nitrogen diffusion along the Σ5 (210)[001] symmetric tilt grain boundary in fcc iridium | DFT-r2SCAN (remark: this method missed its lab check) | relative energy of substitutional N, referenced to the most stable N state there: 0.42 eV | energy difference between interstitial N and the most stable state of N there: 0.00 eV
Al2O3/cation-terminated In0.5Ga0.5As(001), As atom (bonded to 1 Si at 2.52 Å, 1 Ga at 2.59 Å and 2 In at 2.63 to 2.67 Å; bonded to the added Si; 1.9 Å into the In0.5Ga0.5As from the interface) at a Ga dangling bond (backed by two As and one O) with Si in place of the Ga (charge +1; spin moment 1 μB; 0.5 Å into the In0.5Ga0.5As from the interface) in a stack | PBEsol ΔSCF on HSE06 geometries (remark: atoms' shifts narrowly missed their lab check; one small model of the interface; the alloy is an ordered stand-in; the defect has rebonded away from its first site) | ΔE_init(As 3d) relative to the mean binding energy inside defect-free In0.5Ga0.5As: 0.58 eV | final-state contribution to the As 3d binding-energy shift relative to the mean line inside defect-free In0.5Ga0.5As: -0.11 eV
amorphous phase of In-Ga-Zn-O with 2:1:3 cation stoichiometry, O atom (bonded to 1 In and 2 Ga; 2.53 Å from the defect) at an O vacancy holding two H (charge 0; as two H on metals; the missing O was bonded to 3 In and 1 Zn; nearest metals In at 2.0 Å, In at 2.1 Å, Zn at 2.5 Å, In at 2.6 Å and Zn at 3.2 Å) | HSE06 on r2SCAN geometries (remark: such values missed their lab check; a learned potential made the glass) | C_Q(¹⁷O): 6.39 MHz
(001)-oriented monoclinic HfO2 after surface hydroxylation (7.6 × 10¹⁴ OH/cm² in bridging sites), surface O atom (bonded to 2 Hf; 0.7 Å below the adsorbate-free surface's top heavy atom) beside the adsorbed product of the step O-H* + (O)2Hf(NEtMe)2* → (O)3Hf(NEtMe)* + HNEtMe (earlier: Hf(NEtMe)4 binds at O-H and loses NEtMe as HNEtMe, then the grafted group loses NEtMe as HNEtMe to another O-H), 0.95 nm⁻² coverage | PBEsol ΔSCF on r2SCAN+rVV10 geometries (remark: its lab check passed, but had no case like this; the product may have lower forms) | O 1s binding energy (referenced to the vacuum level of the adsorbate-free surface, calibrated to one measured line): 534.74 eV | EB(O 1s) − EB(substrate O 1s): -0.67 eV
HfZrO4 (space group Pc), (H_{i} + Al_{Zr}) complex, spin magnetic moments of 1 and 0 μB in charge states +1 and 0, respectively | DFT-r2SCAN (remark: the same atoms are lower as another defect; one charge would lose its carrier to a band; from an extrapolated curve; such barriers missed their lab check, and real ones can be far lower) | Marcus barrier for electron capture in charge state +1: 2.33 eV
HfFI3 + HI → HfI4 + HF protolysis transition state in the gas phase, reaction path with 2S+1 = 1 | ωB97X-D3(BJ) | Hf···F separation in the bond undergoing cleavage: 2.07 Å | Mayer bond order (MBO) of the Hf–F bond being broken: 0.61 | H···I separation in the bond undergoing cleavage: 1.80 Å | Mayer bond order (MBO) of the H–I bond being broken: 0.62 | r(Hf–I) for the bond being formed: 2.97 Å | Mayer bond order (MBO) of the Hf–I bond being formed: 0.55
amorphous In-Zn-O with In:Zn = 5:1, O atom (bonded to 3 In; 3.05 Å from the defect) at interstitial H (charge -1; as H on metal; nearest metals In at 1.8 Å, In at 2.3 Å, In at 2.4 Å, In at 3.6 Å and In at 3.7 Å) | DFT-r2SCAN (remark: such values missed their lab check; a learned potential made the glass; usually not the lowest form at this charge; includes a lasting rearrangement of the glass) | C_Q(¹⁷O): 4.92 MHz | quadrupolar asymmetry parameter ηQ: 0.72
Hf/1H-MoTe2 free-standing monolayer with one Te2 double vacancy, both Te atoms of a column removed (one Hf atom) | HSE06+rVV10 on r2SCAN+rVV10 geometries (remark: the same calculation in r2SCAN+rVV10 missed its lab check; at its deepest site the atom has taken the place of one Mo, which it pushed off) | adsorption energy at the most stable site, relative to the isolated atom (positive = bound): 7.43 eV | energy relative to an adatom on the pristine sheet at its deepest site: -5.22 eV
AlCl3 on CH3O-covered, Al-terminated Al3Ta(110) (CH3O coverage 8.6 nm⁻²), cell cross-section 1.4 nm^2 | r2SCAN+rVV10//rev-vdW-DF2 (remark: the same calculation in rev-vdW-DF2 missed its lab check on clean surfaces; the surface itself rearranges; the layer rearranges into a lower form than its reference; it may split as it lands; it binds differently on the clean surface) | adsorption energy relative to that on the clean surface (positive = destabilized): 1.84 eV
uncovered (110) surface of TiO2 with the rutile structure, ordered monolayer of the alcohol C4H10O (R-OH → RO* + H*, R = butyl, H* on a surface anion), molecular coverage 5.23 nm⁻², 2 per periodic cell | BEEF-vdW on rev-vdW-DF2 geometries (remark: not checked against measurements; sensitive to the slab's thickness; not every molecule is bonded to the surface; protons moved, so the layer isn't quite the equation's product) | reaction energy per molecule relative to the uncoated surface and gas-phase molecules (negative = favorable): -0.89 eV
one Sc atom filling a monovacancy 2.3 Å beneath the Pd(111) surface | BEEF-vdW on rescaled rev-vdW-DF2 geometries (remark: the same calculation in rev-vdW-DF2 missed its lab check on pure metals) | Sc-for-Pd substitution energy vs. solid scandium and palladium: -4.01 eV | impurity segregation energy, E(this site) − E(same site type 4.5 Å deep): -0.26 eV
NaCl-type MgO with 1 Cd substituted for Mg per 16 formula units, Im3̄m symmetry, stress-free, pseudocubic axes sorted a ≤ b ≤ c | r2SCAN+rVV10 (remark: not checked against measurements) | cell parameter a: 4.230 Å | unit-cell edge length b: 4.230 Å | cell length c: 4.230 Å | V/f.u.: 18.92 Å3
rutile SnO2(110), hydroxylated with 4.7 terminal OH/nm² and 4.7 bridging OH/nm², reaction O-H* + O-Sn(OH)3* → (O)2Sn(OH)2* + H2O (condensation; following O-H* + SnCl4 → O-SnCl3* + HCl and then O-SnCl3* + H2O → O-SnCl2(OH)* + HCl and then O-SnCl2(OH)* + H2O → O-SnCl(OH)2* + HCl and then O-SnCl(OH)2* + H2O → O-Sn(OH)3* + HCl; the grafted Sn is bonded to one O and one OH of the surface), periodic surface cell, 1.29 nm² | r2SCAN+rVV10 (remark: sensitive to the slab's thickness) | Bader partial charge of the reacting tin atom at the transition state: 2.54 e | Bader partial charge of the reacting hydrogen atom at the transition state: 0.66 e
bare a-InGaZnO4, reaction ZrCl4 → ZrCl3* + Cl* (dissociative adsorption), slab area 1.16 nm² per cell | transition-state theory on HSE06-D3(BJ)//r2SCAN+rVV10 (remark: r2SCAN+rVV10 missed its lab check on barriers; one patch of a glass that a learned potential made) | log10 k for the surface reaction of the adsorbed reactant (k in s⁻¹, 100 °C): 5.9 | log10 k for the surface reaction of the adsorbed reactant (k in s⁻¹, 200 °C): 7.2 | log10 k for the surface reaction of the adsorbed reactant (k in s⁻¹, 300 °C): 8.1 | log10 k for the surface reaction of the adsorbed reactant (k in s⁻¹, 400 °C): 8.7
clean Cu2O(111), surface Cu atom (bonded to O, and to C of the adsorbate; 0.5 Å below the adsorbate-free surface's top heavy atom) beside intact adsorbed hexafluoroacetylacetone (enol), 0.81 nm⁻² coverage | r2SCAN ΔSCF on r2SCAN+rVV10 geometries (remark: its lab check passed, but had no case like this; another termination may be more stable; the surface is metastable, as it has a lower form; includes a rearrangement of the slab; its calibration, in a metal, may not carry over; at best metastable, as a reacted form is lower; less sure for a transition metal in a compound) | Cu 2p3/2 binding energy (referenced to the vacuum level of the adsorbate-free surface, calibrated to one measured line): 937.85 eV
adsorbate-free wurtzite-type ZnO(10-10), C atom (in C2H5Zn; bonded to 2 H, C and Zn) of the adsorbed product of the step ZnEt2 → ZnEt* + Et*, 0.75 nm⁻² coverage | PBEsol ΔSCF on r2SCAN+rVV10 geometries (remark: not checked against measurements; the product may have lower forms) | core-level binding-energy shift of C 1s with respect to C bonded to 2 H, C and Zn in ZnEt2 vapor: -0.25 eV
interstitial W in PSG, P/Si = 0.125, charge state q = +2, lowest-energy site per supercell, averaged over supercells | DFT-r2SCAN (remark: this method missed its lab check; the glass is a bond-switching model) | d_min(W–X), X = any neighbouring atom: 1.79 Å
bixbyite Y2O3, (O_{i} + Hf_{Y}) complex, charge 0, spin 1/2, on the Y site with 6 O at a mean 2.28 Å, about C1 symmetry, nucleus: O with 1 Hf at 2.11 Å, 1 O at 2.16 Å and 3 Y at 2.29 to 2.52 Å, part of the defect and with the most spin | DFT-HSE06 (remark: this charge is never the stable one) | ¹⁷O A-tensor eigenvalue of smallest magnitude: 40.2 MHz | intermediate-magnitude principal value of the ¹⁷O hyperfine tensor: 41.2 MHz | ¹⁷O principal hyperfine coupling constant (largest in magnitude): -244 MHz | core contribution to the ¹⁷O Fermi contact term: 81.5 MHz
an extra B atom in amorphous Ti42Si8N50, relaxed from the largest voids, mean over sites | RPBE on r2SCAN geometries (remark: the same calculation in r2SCAN missed its lab check; a learned potential made the glass; other atoms move most in some hops; some hops don't start from their lowest state; single hops understate the barrier to diffusion) | smallest single-jump activation barrier: 1.23 eV | solution energy at the saddle point of the lowest-barrier hop, relative to bulk B: 1.51 eV
amorphous phase of In-Ga-Zn-O with 1:1:4 cation stoichiometry, O atom (of a hydroxyl; neighbours Zn at 1.98 Å (which has 3 O), Zn at 2.01 Å (4 O), Zn at 2.15 Å (5 O); H at 1.002 Å; 1.0 Å from the defect) at interstitial H (charge -1; as a hydroxyl; nearest metals Zn at 2.3 Å, Zn at 2.7 Å, Zn at 2.7 Å, Ga at 2.8 Å and In at 2.8 Å) | DFT-r2SCAN (remark: such values missed their lab check; a learned potential made the glass; metals trap two of the electrons, and in HSE06 such forms are almost never as stable as charge +1; includes a lasting rearrangement of the glass) | C_Q(¹⁷O): -3.67 MHz | quadrupolar asymmetry parameter ηQ: 0.64
gaseous SiMeBr3, name: tribromo(methyl)silane | G0W0@ωB97X-D3(BJ)//ωB97X-D3(BJ) | binding energy of occupied level 1 counted down from the HOMO, degenerate levels counted once: 10.6 eV | binding energy of occupied level 2 counted down from the HOMO, degenerate levels counted once: 11.0 eV | binding energy of occupied level 3 counted down from the HOMO, degenerate levels counted once: 11.1 eV | binding energy of occupied level 4 counted down from the HOMO, degenerate levels counted once: 11.6 eV | binding energy of occupied level 5 counted down from the HOMO, degenerate levels counted once: 13.3 eV | binding energy of occupied level 6 counted down from the HOMO, degenerate levels counted once: 15.3 eV
HfO2 on Si(001), Si dangling bond (backed by two Si and one O) with Sb in place of the Si (charge 0; 0.1 Å into the Si from the interface; nearest its centre are Sb at 0.0 Å, O at 2.0 Å and Si at 2.6 Å) in a stack | PBEsol on HSE06 geometries (remark: atoms' shifts narrowly missed their lab check; one small model of the interface) | defect-induced ΔEB(O 1s) (initial state, averaged over 2 atoms 3.8 Å from the defect center): 0.01 eV | defect-induced initial-state Si 2p CLS of a single atom at 3.8 Å from the centre of the defect: -0.01 eV | defect-induced initial-state Si 2p CLS of a single atom at 3.9 Å from the centre of the defect: -0.04 eV | defect-induced initial-state Si 2p CLS of a single atom at 4.0 Å from the centre of the defect: 0.01 eV | defect-induced initial-state Hf 4f CLS of a single atom at 4.1 Å from the centre of the defect: 0.01 eV | defect-induced ΔEB(O 1s) (initial state, averaged over 2 atoms 4.1 Å from the defect center): 0.00 eV
diffusion of the pair of substitutional Ag and a vacancy on Ru sites along the Σ5 (310)[001] symmetric tilt grain boundary in CsCl-type RuAl | DFT-r2SCAN (remark: not checked against measurements) | migration energy barrier in the [001] direction: 2.45 eV
SiO2/Si0.75Ge0.25(110) interface with the Si0.75Ge0.25 strained to Si, Si dangling bond (backed by three Si, a centre of the Pb family) near the interface, 0.9 Å into the Si0.75Ge0.25 from interface 1, total charge +1, reaction: Si-H → bare Si + H in a nearby bond | DFT-r2SCAN (remark: one path at one site in one model; only H's modes are counted; the same calculation in HSE06 missed its lab check) | ZPE correction to Ea,fwd with ordinary hydrogen (protium): -0.062 eV | ZPE correction to Ea,fwd with D in place of H: -0.044 eV | ΔE_ZPE,rev (H): -0.064 eV | ZPE correction to the reverse activation energy (D): -0.045 eV | zero-point energy of the products minus that of the reactants, with hydrogen: 0.002 eV | ΔZPE of reaction for D: 0.001 eV